formula & space group & case & method & remark & result \\
\hline
the reaction SiCl4* → SiCl3* + Cl* on Ru/Si-terminated CsCl-type RuSi(110) precovered with 14.4 Si per nm² & - & 0.97 nm² cell & rev-vdW-DF2 & this method missed its lab check on clean surfaces' barriers; DFT didn't follow the whole path & Ea from the adsorbed reactant 0.84 eV; apparent activation barrier, referenced to the gas-phase reactant 0.41 eV \\
cleavage of the Al–N(CH₃)₂ bond in adsorbed Al(N(CH₃)₂)F₂, yielding AlF₂* + N(CH₃)₂*, on Al/Ru-terminated RuAl(110) & - & - & harmonic transition-state theory on rev-vdW-DF2 & this method missed its lab check on barriers & log10 of the rate constant of the forward reaction in s⁻¹ at 200 °C 6.6; log10 of the rate constant of the forward reaction in s⁻¹ at 300 °C 7.6; log10 of the rate constant of the forward reaction in s⁻¹ at 400 °C 8.3; log10(k_rev/s⁻¹) at 300 °C, per site at unit coverages 10.8; log10 of the reactive sticking probability at 300 °C 0.0 \\
NbF₅ adsorbed on the Si-terminated (10-12) face of NbSi₂ after preadsorption of 3.3 N(CH₃)₂ species per nm² & - & cell cross-section 1.53 nm^2 & rev-vdW-DF2 & this method missed its lab check on clean surfaces; the surface itself rearranges; an adsorbed state may be short-lived; a ligand has nearly left the adsorbed molecule; the search may have missed a lower arrangement of the layer & adsorption energy difference from the bare surface (positive if weaker) -0.18 eV \\
gaseous HfCl(OMe)3 & - & name: chlorotrimethoxohafnium & binary-encounter-Bethe (BEB) theory on Hartree-Fock orbitals with an ωB97M-V threshold & not checked against measurements & total cross section for ionization by electron impact at 12 eV 0.211 Å²; total cross section for ionization by electron impact at 15 eV 1.92 Å² \\
a 6-atom Zn cluster on θ-TaN(0001), with a full layer of NH in the places of the next N & - & lowest form found, unreacted with the surface & GGA-PBEsol & the same calculation in r2SCAN+rVV10 missed its lab check; an idealized termination & energy per atom to break the cluster up completely into isolated adatoms on the surface 0.56 eV; energy per atom relative to the bulk metal 0.90 eV; binding energy per atom relative to free atoms (positive = bound) 0.68 eV \\
m-hafnium oxide & - & nearest-neighbor In_Hf–Sc_Hf pair, charge -1, spin 1/2, about C1 symmetry, nucleus: Sc with 7 O at 2.09 to 2.26 Å, part of the defect, 2.1 Å from the atom with the most spin & PBEsol on HSE06 geometries & transition-metal guests' couplings missed their lab check; a lower, rearranged state exists & isotropic ⁴⁵Sc hyperfine coupling constant A_iso -11.7 MHz; axial anisotropic part b of the scandium-45 hyperfine tensor (A∥ = a + 2b) -0.39 MHz \\
Si0.5Ge0.5(100)-(2×1), with one Cl on each dimer atom & - & etch step (*Si)GeCl3 → *SiCl + GeCl2(g) (GeCl2 leaving; once the site has reacted with 2 HCl), at the Ge that starts bonded to Cl at 2.15, Cl at 2.15, Cl at 2.15 and Si at 2.43 Å, whose 2.15 Å bond breaks, whose 2.43 Å bond breaks, 1.22 nm² cell & HSE06-D3(BJ)//r2SCAN+rVV10 & r2SCAN+rVV10 missed its lab check on barriers; includes the strain of a crowded layer; one random arrangement of the alloy & energy barrier 0.93 eV \\
IrCl(CO)₃ on B-precovered Ir(111) (21.3 B/nm²) & - & cell cross-section 1.03 nm^2 & optB88-vdW//rev-vdW-DF2 & the same calculation in rev-vdW-DF2 missed its lab check on clean surfaces; the surface itself rearranges; an adsorbed state may be short-lived; it may split as it lands; the search may have missed a lower arrangement of the layer & adsorption energy difference from the bare surface (positive if weaker) 0.94 eV \\
w-aluminum nitride & - & nearest-neighbor Ca_Al–Sc_Al pair, charge 0, spin 1/2, about C1 symmetry, nucleus: Sc with 5 N at 2.01 to 2.88 Å, part of the defect, 4.0 Å from the atom with the most spin & PBEsol on HSE06 geometries & - & Voronoi spin population of the atom 0.003 electrons \\
diffusion of Re along the Mo(110)–TiN(111) coincidence boundary, TiN being Ti-terminated & - & 14:13 surface unit cells, twist angle 0.8°, in-plane strain in TiN of 0.2% and -2.7% & RPBE & the same calculation in r2SCAN missed its lab check; an idealized interface & Arrhenius activation energy for diffusion along [-111], including any point-defect formation term 3.84 eV; Arrhenius activation energy for diffusion along [1-12], including any point-defect formation term 3.84 eV \\
amorphous oxide with a metal composition of In:Ga:Zn = 2:1:2 & - & Ga atom (neighbours O at 1.84, 1.86, 1.87 and 1.89 Å; nearest metal In at 2.96 Å), defect-free, melt-quenched sample 5 & r2SCAN ΔSCF & not checked against measurements; a learned potential made the glass & Ga 2p BE shift vs. mean Ga BE of the defect-free film -0.02 eV \\
diniobium nitride (Nb₂N) & P-31m, no. 162 & Oᵢ, at 1 bar O₂, assuming no compound formation & RPBE on rescaled r2SCAN geometries & not checked against measurements; beyond the dilute limit, so only a formal value & common logarithm of the equilibrium O-to-host atom ratio in solid solution at 100 °C 19.6; common logarithm of the equilibrium O-to-host atom ratio in solid solution at 400 °C 8.5; common logarithm of the equilibrium O-to-host atom ratio in solid solution at 800 °C 3.4 \\